{"compound": "β-Ga2O3", "space_group": "C2/m", "system": "interstitial Ar", "method": "r2SCAN with HSE06 band edges", "remark": "the carriers may be the host's own; a lower state may be missing", "lowest stable charge [e]": 0.00}
{"compound": "h-boron nitride", "space_group": "P63/mmc, No. 194", "system": "rhodium on the boron site", "method": "hybrid DFT (HSE06)", "remark": "a charge may not be stable", "lowest stable charge [e]": -3}
{"compound": "tungstenite (tungsten disulfide)", "space_group": "P63/mmc, No. 194", "system": "tin on the tungsten site", "method": "r2SCAN+rVV10 with HSE06 band edges", "lowest stable charge [e]": -2}
{"compound": "anatase TiO2", "space_group": "I41/amd", "system": "Sn on Ti's site", "method": "DD-RSH-CAM", "lowest stable charge [e]": 0.00}
{"compound": "alpha-aluminum fluoride", "system": "molybdenum interstitial", "method": "r2SCAN with HSE06 band edges", "remark": "a lower state may be missing", "lowest stable charge [e]": -2}
{"compound": "cubic Y2O3", "space_group": "Ia-3", "system": "interstitial Al", "method": "DD-RSH-CAM", "remark": "a lower state may be missing; the carriers may be the host's own; a charge may not be stable; this method missed its lab check", "lowest stable charge [e]": -1}
{"compound": "MgO (magnesium oxide)", "system": "fluorine interstitial", "method": "hybrid DFT (HSE06)", "remark": "a lower state may be missing; a further charge may be stable; this method missed its lab check", "lowest stable charge [e]": -1}
{"compound": "Si2ON2 (disilicon dinitride oxide)", "space_group": "Cmc21, No. 36", "system": "boron on the nitrogen site", "method": "r2SCAN with HSE06 band edges", "remark": "a further charge may be stable", "lowest stable charge [e]": -2}
{"compound": "1T-HfS2", "space_group": "P-3m1", "system": "interstitial Cl", "method": "r2SCAN+rVV10 with HSE06 band edges", "remark": "a lower state may be missing", "lowest stable charge [e]": -1}
{"compound": "corundum (alumina)", "system": "bromine on the oxygen site", "method": "r2SCAN with HSE06 band edges", "remark": "a further charge may be stable; this method missed its lab check", "lowest stable charge [e]": 0.00}
{"compound": "As2Se3 (arsenic triselenide)", "space_group": "C2/m, No. 12", "system": "ruthenium on the arsenic site, 4i lattice site, nearest-neighbour shell of 6 Se atoms, mean separation 2.68 Å", "method": "r2SCAN+rVV10 with HSE06 band edges", "remark": "a charge may not be stable; the carriers may be the host's own; a further charge may be stable; this method missed its lab check", "lowest stable charge [e]": -3}
{"compound": "zinc-blende cadmium sulfide", "space_group": "F-43m, No. 216", "system": "nitrogen interstitial", "method": "DD-RSH-CAM", "remark": "a lower state may be missing; a further charge may be stable; this method missed its lab check", "lowest stable charge [e]": 0.00}